First-principles data

[HSE06] Cs2SrMnBr6 in P-3m1 (remark: without LO-TO splitting): top optical phonon = 196 cm-1
[LDA] RbO3 in P21 (remark: without LO-TO splitting): top optical phonon = 1074 cm-1
[LDA+SOC] FrNa2AsS4 in I-42m (remark: doubtful: it includes the strain energy of another functional's geometry): energy of formation = -0.84 eV/atom
[PBEsol] Rb2TeO4 in I4/mmm: energy of formation = -1.40 eV/atom